| Formula | Symmetry | System | Functional | Remark | Energy of formation [eV] |
|---|---|---|---|---|---|
| Hf5IrGa2 | Fmmm | neutral Ir-on-Ga antisite, 32-atom cell, from the pure elements | MS-B86bl | doubtful: it includes the strain energy of another functional's geometry | -0.81 |